DFT results

Compound  Space group  System  Functional  Remark  Result
Sc2AsPO8  I-4m2  -  SevenNet-0+D3(BJ) (machine-learned potential)  -  polycrystalline shear wave velocity 4.095 km/s; Debye temperature Θ_D from the average sound velocity 610.1 K
Tl2O  -  sheet  DFT-PBEsol  -  ionization potential 4.86 eV
Pb3ZrTi2O9  Pm  Bi atom occupying a Pb lattice site (4-fold site), 1/6 substitution  hybrid DFT (HSE06)  doubtful  net spin magnetisation per cell 0.500 μB; maximum local spin moment 0.151 μB
W2MoReSe7S  -  sheet  DFT (r2SCAN)  -  computed energy gap 0.00 eV